With DFT-PBEsol, we obtain for KYSn2O6 [P4/mmm] an electron effective mass of 0.22 m0.
With DFT (LDA), we obtain for the lithium tantalum niobium sulfide Li$_2$TaNbS$_6$ [R3] an electron effective mass of 0.51 m0.